| Compound | Space group | Case | Functional | Result | observed |
|---|---|---|---|---|---|
| NbO | #221 | F incorporated on the O sublattice (F(O)), 1 out of 12 | DFT-r2SCAN | density of states within about 0.4 eV of the Fermi level 0.447 states/eV per atom | - |
| Zr4VIrGa2 | #139 | - | DFT-PBEsol | density of states within about 0.4 eV of the Fermi level 0.838 states/eV per atom | - |
| Sr2LaMn2O7 | #107 | neutral O vacancy (V(O)) (site 4 of 5), 48 atoms/cell | DFT-r2SCAN | density of states within about 0.4 eV of the Fermi level 0.100 states/eV per atom; spin polarisation near the Fermi level 99.47 %; net spin moment of the cell 30 μB; largest spin moment on one atom 3.315 μB | - |
| Ir2Pt6GeSi7 | Pm | - | HISS | density of states within about 0.4 eV of the Fermi level 0.147 states/eV per atom | - |
| FeSn2 | #69 | - | HSEsol | density of states within about 0.4 eV of the Fermi level 0.286 states/eV per atom; largest spin moment on one atom 2.836 μB | FeSn2 (C16 (CuAl2 type), I4/mcm): ordered moment 1.64 μB (for Fe, 5 K) |
| PdAuBi6 | R-3 | neutral Bi-on-Au antisite, 32-atom cell | WC | density of states within about 0.4 eV of the Fermi level 0.524 states/eV per atom | - |
| BaPdBiSb | #11 | neutral Ba vacancy (V(Ba)), 32 atoms/cell | DFT-PBEsol | density of states within about 0.4 eV of the Fermi level 0.420 states/eV per atom | - |
| Y2Al3Si2 | #12 | Hf incorporated on the Y sublattice (Hf(Y)), 1 out of 8 | DFT-PBEsol | density of states within about 0.4 eV of the Fermi level 0.276 states/eV per atom | - |